SevenNet-0 (machine-learned potential) gives Hf6ZrC7 (R-3m) a formation energy of -0.98 eV/atom.